First-principles data

NbV2 (P63/mmc, No. 194), manganese incorporated on the vanadium sublattice (6-fold site), on 1 of 24 sublattice sites | DFT (r2SCAN) | electronic density of states near the Fermi level (within about 0.4 eV): 0.906 states/eV per atom